{"compound": "GaMe3 adsorbed on bare TiN(111), ending in Ti", "system": "1.08 intact molecules per nm²", "method": "r2SCAN+rVV10", "remark": "the slab's magnetism is unchecked; the slab's magnetism is probably much exaggerated; at best metastable, as a reacted form is lower in r2SCAN+rVV10", "surface deformation energy [eV]": 0.08, "adsorbate strain energy (distortion/interaction analysis) [eV]": 0.67, "interaction energy between the distorted adsorbate and distorted surface [eV]": -3.04, "nonlocal dispersion contribution to the adsorption energy [eV]": -0.51}
{"compound": "MoCl5 adsorbed on an amorphous SiO2 surface with 2.1 –OTMS and 2.1 OH per nm²", "system": "0.69 intact molecules per nm²", "method": "r2SCAN+rVV10", "remark": "distant slab atoms move, so it may depend on the cell's size; one small patch, and a learned potential made the glass; the surface is metastable, as it has a lower form", "surface deformation energy [eV]": 0.34, "adsorbate strain energy (distortion/interaction analysis) [eV]": 0.42, "interaction energy between the distorted adsorbate and distorted surface [eV]": -1.64, "nonlocal dispersion contribution to the adsorption energy [eV]": -0.64, "zero-point vibrational energy difference upon adsorption [eV]": 0.03, "highest adsorbate harmonic frequency [cm⁻¹]": 408}